First-principles data

We ran PBEsol on HSE06 geometries on indium on the hafnium site (InHf) in polar orthorhombic HfO2 (No. 29) (-2 charge state, S = 1/2, symmetry close to C1) (remark: this charge is never the stable one; the electron may be partly the host's own) and found that its total spin population on the Hf atoms is 0.18 electrons, its total spin population on the In atoms is 0.36 electrons and its total spin population on the O atoms is 0.45 electrons.